Simulation summary

With r²SCAN+D3(BJ), we obtain for a freestanding sheet of GaS (gallium(II) sulfide) (bilayer, 180° twist, S on top of Ga) an ionisation energy of 6.16 eV.
With HSE06@PBE, we obtain for a freestanding sheet of CaCl2 (calcium chloride) an ionisation energy of 9.23 eV.
Calculations on a freestanding sheet of InS (indium monosulfide) (bilayer, 180° twist, S on top of In) with vdW-DF-cx yield an ionisation energy of 6.00 eV.
With DFT-PBEsol, we obtain for a sheet of CoCl2 (two layers, parallel, Cl over a deeper Cl) an ionisation energy of 5.74 eV.
Calculations on a freestanding sheet of S1 Se1 W1 (bilayer, 180° twist, S on top of Se) with DFT-HSE06 (remark: doubtful) yield an ionisation energy of 4.81 eV.
With PBE+D3, we obtain for a freestanding sheet of Ga2 Se1 Te1 (remark: doubtful) an ionisation energy of 5.01 eV.
Calculations on a freestanding sheet of PtS2 (platinum disulfide) with HSE06@PBE yield an ionisation energy of 6.99 eV.
With DFT-PBE, we obtain for a freestanding sheet of PtO2 (platinum dioxide) an ionisation energy of 6.95 eV.
With DFT (LDA), we obtain for a freestanding sheet of Mo1 S1 Te1 (bilayer, 0° twist, S atop Mo) (remark: doubtful) an ionisation energy of 3.61 eV.
Calculations on a freestanding sheet of Bi2 Se1 Te2 (bilayer, 180° twist, Te on top of Se) with DFT-PBE (remark: doubtful) yield an ionisation energy of 5.77 eV.
Calculations on a freestanding sheet of Al2 S1 Se1 (bilayer, 180° twist, Se on top of S) with DFT (LDA) yield an ionisation energy of 5.79 eV.
With DFT-HSE06, we obtain for a sheet of InGaSe2 (two layers, parallel, Se over In) (remark: doubtful) an ionisation energy of 6.15 eV.
Calculations on a sheet of MoSSe with PBE+D3(BJ) (remark: doubtful) yield an ionisation energy of 5.97 eV.
Calculations on a freestanding sheet of indium gallium telluride InGaTe2 (2L, θ = 180°, Te atop Te) with PBEsol+D3 (remark: doubtful) yield an ionisation energy of 5.17 eV.
With r²SCAN+D4, we obtain for a freestanding sheet of GaSe (gallium selenide) an ionisation energy of 6.14 eV.
Calculations on a sheet of SnSSe (two layers, turned 180°, S over Se) with PBE+D3(BJ) (remark: doubtful) yield an ionisation energy of 5.63 eV.
With RPBE+D3, we obtain for a freestanding sheet of Bi1 S1 Sb1 Te2 (2L, θ = 180°, Te atop Te) (remark: doubtful) an ionisation energy of 4.98 eV.
With DFT (LDA), we obtain for a freestanding sheet of GeSb2Te4 (GST124) (remark: doubtful) an ionisation energy of 4.82 eV.
With DFT-PBE, we obtain for a freestanding sheet of PtSe2 (platinum diselenide) (bilayer, 0° twist, Se atop Pt) an ionisation energy of 5.05 eV.
With r²SCAN+D3(BJ), we obtain for a freestanding sheet of Sb2 Se1 Te2 (remark: doubtful) an ionisation energy of 5.57 eV.
Calculations on a freestanding sheet of MoS2 (molybdenum disulfide) with HSE03 yield an ionisation energy of 6.25 eV.
Calculations on a sheet of BiSbSe2Te (two layers, parallel, Se over Te) with r²SCAN+rVV10 yield an ionisation energy of 5.64 eV.
Calculations on a sheet of MoSe2 (two layers, turned 180°, Se over Se) with DFT (LDA) yield an ionisation energy of 5.57 eV.
Calculations on a freestanding sheet of Sb2 Se2 Te1 (2L, θ = 180°, Se atop Se) with DFT (LDA) (remark: doubtful) yield an ionisation energy of 4.74 eV.